| compound | space group | method | V_zz at the U nucleus [×10²¹ V/m²] | quadrupole asymmetry parameter for uranium |
|---|---|---|---|---|
| C16H16O14U | P-1, triclinic | r2SCAN+rVV10 | 98.4 | 0.18 |